First-principles data

Formula & Space group & Method & Result \\
\hline
YbPtGe2 & Immm & r²SCAN & volume-specific absorption cross-section σ_abs/V of a small sphere in H₂O (400–700 nm) 16 μm²/μm³; volume-specific absorption cross-section σ_abs/V of a small sphere in H₂O (700–1350 nm) 6.9 μm²/μm³ \\
Y2Rh5SnSi2 & P4/mbm & r²SCAN & atomic volume 16.7 Å³ per atom \\
Tl3Re2OBr10 & I4/mmm & HSE & calculated Eg 1.00 eV \\
KAgZrTeSe2 & P2_1/m & r²SCAN+rVV10 & real part of the dielectric constant at a wavelength of 633 nm 12; dielectric loss factor ε″ at 633 nm wavelength 3.3 \\